Calculated properties

amorphous Al₂O₃ with 7.2 F atoms/nm², surface Al atom (bonded to 4 O and F; 6.3 Å below the adsorbate-free surface's top heavy atom) beside reacted AlMe3 (split into C2H6Al (on F) and CH3 (on Al)), coverage 0.90 per nm² | r2SCAN+rVV10 (remark: one small patch, and a learned potential made the glass; the surface is metastable, as it has a lower form; other products may be lower) | shortest Al–O bond length: 1.78 Å | longest Al–O bond length: 1.80 Å | length of the Al–F bond: 2.06 Å